When ScCrFe in C2/m is calculated with r2SCAN meta-GGA, the net magnetic moment is 0.55 μB per atom. We ran r2SCAN+U on trigonal MgRhPuO6 in P-31c and found that its net magnetic moment is 0.00 μB per atom.